First-principles data

formula  case  theory  remark  result
α-quartz SiO₂(0001) surface with 9.7 F atoms/nm²  etch step (*O)SiF3 + HF(g) + H2O(g) → *OH + H2O(g) + SiF4(g) (HF breaking the last Si-O back bond, with H2O as the proton's relay; once the site has reacted with 1 HF), cell area 1.44 nm²  r2SCAN+rVV10  -  length of the new O-H bond in the product 0.97 Å
non-crystalline InGaZnO₄  Ga atom (bonded to 4 O; 3.84 Å from the defect) at interstitial H (charge -1; as H on metal; nearest metals Zn at 1.7 Å, In at 2.1 Å, Zn at 2.9 Å, Ga at 3.0 Å and In at 3.2 Å)  LAK on r2SCAN geometries  such values missed their lab check; a learned potential made the glass; usually not the lowest form at this charge; includes a lasting rearrangement of the glass  quadrupole coupling C_Q of ⁷¹Ga 28.2 MHz